DFT results

Formula  Symmetry  Functional  net magnetic moment μ [μ_B/atom]
hexagonal Sr2CuSiH  P63/mmc, #194  r²SCAN+rVV10  0.00
orthorhombic Rb2ZnSe2  Ibam, #72  r²SCAN+rVV10  0.00